DFT results

crystal; space group; case; method; remark; result
ScIn₂GaN₄; C2/m; under biaxial strain of -1.5% in the (010) plane; HSE06 hybrid DFT; -; computed direct gap E_g,dir 2.517 eV
AgPbCl3; Pm; -; r2SCAN meta-GGA; without LO-TO splitting; highest phonon wavenumber at q = 0 (without LO–TO splitting) 226 1/cm